Calculated properties

We ran r2SCAN meta-GGA on FeCo2 (I4/mmm) and found that its plasma frequency is 7.08 eV, its rms Fermi velocity is 5.56 ×10⁵ m/s, its resistivity times mean free path is 6.86 ×10⁻¹⁶ Ω m², its lowest plasma frequency is 6.45 eV, its highest plasma frequency is 7.38 eV and its resistivity times mean free path along best axis is 5.80 ×10⁻¹⁶ Ω m².

We ran r2SCAN meta-GGA on La6Sn3O2 (No. 139) and found that its plasma frequency is 2.21 eV, its rms Fermi velocity is 3.27 ×10⁵ m/s, its resistivity times mean free path is 35.8 ×10⁻¹⁶ Ω m², its lowest plasma frequency is 1.01 eV, its highest plasma frequency is 2.61 eV and its resistivity times mean free path along best axis is 26.1 ×10⁻¹⁶ Ω m².

When Ni20Zn3P6 (No. 225) is calculated with r2SCAN meta-GGA, the plasma frequency is 1.42 eV, the rms Fermi velocity is 1.84 ×10⁵ m/s and the resistivity times mean free path is 48.8 ×10⁻¹⁶ Ω m².

When Hf4W2C3P3 (No. 15) is calculated with r2SCAN meta-GGA, the plasma frequency is 2.89 eV, the rms Fermi velocity is 4.27 ×10⁵ m/s, the resistivity times mean free path is 26.4 ×10⁻¹⁶ Ω m², the lowest plasma frequency is 2.52 eV, the highest plasma frequency is 3.18 eV and the resistivity times mean free path along best axis is 22.0 ×10⁻¹⁶ Ω m².